First-principles data

| Compound | Space group | Functional | Result |
|---|---|---|---|
| Ba₂La₃NbO₁₅Ti₃ | P3c1 | hybrid DFT (HSE06) | calculated direct band gap 4.34 eV; calculated SOC-corrected band gap 4.33 eV |
| CuF₆Hf | C2/m | hybrid DFT (HSE06) | calculated direct band gap 4.81 eV; calculated SOC-corrected band gap 4.78 eV |
| BaBr₆Cs₂Sr | P2₁/c | hybrid DFT (HSE06) | calculated direct band gap 5.87 eV; calculated SOC-corrected band gap 5.70 eV; calculated direct gap Eg,dir with spin-orbit coupling included 5.70 eV |
| Tl₂Zn(SO₄)₂·6H₂O | P2₁/c | DFT (r2SCAN) | calculated direct band gap 5.13 eV; calculated SOC-corrected band gap 4.84 eV |
| Y4MgCr3O12 | P-1 | r²SCAN+U | calculated direct band gap 0.33 eV |
| CuO₆Sr₂U | C2/m | hybrid DFT (HSE06) | calculated direct band gap 3.25 eV; calculated SOC-corrected band gap 3.12 eV |
| F₅NbO₂ | Imm2 | hybrid DFT (HSE06) | calculated direct band gap 4.30 eV |
| C₁₄H₁₄BrNO₂ | Cc | hybrid DFT (HSE06) | calculated direct band gap 5.50 eV; calculated SOC-corrected band gap 5.50 eV |
| Cr₂K₃O₈Tl | P3̄m1 | hybrid DFT (HSE06) | calculated direct band gap 3.60 eV; calculated SOC-corrected band gap 3.45 eV; calculated direct gap Eg,dir with spin-orbit coupling included 3.51 eV |
| Tl2Bi2SnS6 | P-31m | hybrid DFT (HSE06) | calculated direct band gap 1.17 eV; calculated SOC-corrected band gap 0.42 eV; calculated direct gap Eg,dir with spin-orbit coupling included 0.81 eV |
| Cl₆Re | R3̄ | hybrid DFT (HSE06) | calculated direct band gap 0.72 eV |
| Fe₂O₇P₂ | P2₁/c | hybrid DFT (HSE06) | calculated direct band gap 4.15 eV |